germanium, C–N defect pair (C$_\text{Ge}$–N$_\text{Ge}$), C3v-symmetric defect of charge -1, computed at the measured unit-cell dimensions
functional: RPBE
remark: the cell may be too small
mean bond length d_C–Ge from the defect C to its 3 nearest Ge atoms (64-atom host supercell, 1×1×1 k-mesh): 1.944 Å
mean bond length d_N–Ge from the defect N to its 3 nearest Ge atoms (64-atom host supercell, 1×1×1 k-mesh): 1.946 Å